DFT results

cubic BaNi₄F₁₂ (barium nickel fluoride) [Im-3, cubic] by r2SCAN → E_form -2.4 eV/atom
tetragonal Ta₂W₃Si₁₀ (tantalum tungsten silicide) [I4/mmm, tetragonal] by r²SCAN+rVV10, with independent particles → k (film, λ = 365 nm) 2.43, n (film, λ = 365 nm) 4.08
monoclinic cobalt diarsenide by r2SCAN → magnetization M 0.0 μB per atom
cubic Sr₃Hg₃Sb₄ (strontium mercury antimonide) [I-43d, cubic] by r2SCAN → E_form -0.7 eV/atom